{"compound": "Cl2 adsorbed on bare Ir(111)", "system": "coverage 0.98 per nm², reacted: split into 2 × Cl (on Ir), 1 Cl-Cl bond opened", "method": "r²SCAN+rVV10", "nonlocal dispersion term of the adsorption energy [eV]": -0.41}
{"compound": "O2 adsorbed on bare TiN(111), ending in Ti", "system": "coverage 1.08 per nm², reacted: split into 2 × O (on Ti), 1 O-O bond opened", "method": "r²SCAN+rVV10", "remark": "the slab's magnetism is unchecked; the slab's magnetism is probably much exaggerated", "nonlocal dispersion term of the adsorption energy [eV]": -0.16}
{"compound": "Br2 adsorbed on clean Si(100)-(2×2), primitive cell, buckled dimers", "system": "coverage 0.85 per nm², reacted: split into 2 × Br (on Si), 1 Br-Br bond opened", "method": "r²SCAN+rVV10", "nonlocal dispersion term of the adsorption energy [eV]": -0.20}
{"compound": "GeH4 adsorbed on bare Ta(110)", "system": "coverage 0.81 per nm², reacted: split into GeH (on Ta) and 3 × H (on Ta), 3 Ge-H bonds opened", "method": "r²SCAN+rVV10", "nonlocal dispersion term of the adsorption energy [eV]": -0.31}
{"compound": "AlMe2Cl adsorbed on bare β-Si3N4(10-10)", "system": "coverage 0.76 per nm², reacted: split into AlCH3 (on N), CH3 (on Si) and Cl (on Si), 1 Al-C and 1 Al-Cl bonds opened", "method": "r²SCAN+rVV10", "nonlocal dispersion term of the adsorption energy [eV]": -0.33}
{"compound": "SF4 adsorbed at the bare (101) facet of anatase-phase TiO2", "system": "coverage 0.86 per nm², reacted: split into SF3 (on O) and F (on Ti), 1 S-F bond opened", "method": "r²SCAN+rVV10", "nonlocal dispersion term of the adsorption energy [eV]": -0.29}
{"compound": "adsorbed GaCl3 on bare Mo(110)", "system": "coverage 0.89 per nm², reacted: split into Ga (on Mo) and 3 × Cl (on Mo), 3 Ga-Cl bonds opened", "method": "r²SCAN+rVV10", "nonlocal dispersion term of the adsorption energy [eV]": -0.67}
{"compound": "adsorbed MoOCl4 on bare W(110)", "system": "coverage 0.88 per nm², reacted: split into MoCl2 (on W), O (on W) and 2 × Cl (on W), 1 Mo-O and 2 Mo-Cl bonds opened", "method": "r²SCAN+rVV10", "nonlocal dispersion term of the adsorption energy [eV]": -0.94}
{"compound": "HCl adsorbed on hydroxylated monoclinic ZrO2(-111) with 4.5 × 10¹⁴ bridging OH per cm²", "system": "coverage 0.75 per nm², reacted: split into Cl (on Zr) and H (on O), 1 Cl-H bond opened", "method": "r²SCAN+rVV10", "nonlocal dispersion term of the adsorption energy [eV]": -0.14}
{"compound": "HBr adsorbed on bare rutile SnO2(110)", "system": "coverage 0.78 per nm², reacted: split into Br (on Sn) and H (on O), 1 Br-H bond opened", "method": "r²SCAN+rVV10", "nonlocal dispersion term of the adsorption energy [eV]": -0.22}
{"compound": "adsorbed O3 on bare Ru(0001)", "system": "coverage 0.99 per nm², reacted: split into 3 × O (on Ru), 2 O-O bonds opened", "method": "r²SCAN+rVV10", "nonlocal dispersion term of the adsorption energy [eV]": -0.31}
{"compound": "H2S adsorbed at the bare (10-10) facet of GaN", "system": "coverage 1.01 per nm², reacted: split into SH (on Ga) and H (on N), 1 S-H bond opened", "method": "r²SCAN+rVV10", "nonlocal dispersion term of the adsorption energy [eV]": -0.16}
{"compound": "atomic H adsorbed on AlN(0001), with OH on three in four of the top Al atoms and H2O on the rest", "system": "coverage 1.00 per nm²", "method": "r²SCAN+rVV10", "remark": "the program warned about an electronic state; a self-trapped state could be lower; the gap nearly closes, so it's sensitive to the cell and method; the slab has an unscreened polarization field; the surface is metastable, as it has a lower form; a bond of the surface opens", "nonlocal dispersion term of the adsorption energy [eV]": -0.12, "zero-point energy change on adsorption [eV]": 0.30, "highest harmonic wavenumber of the adsorbate [cm-1]": 3680}
{"compound": "GaMe3 adsorbed on bare NiAl(110)", "system": "coverage 1.08 per nm², reacted: split into GaC2H6 (on Ni) and CH3 (on Al and Ni), 1 Ga-C bond opened", "method": "r²SCAN+rVV10", "nonlocal dispersion term of the adsorption energy [eV]": -0.48}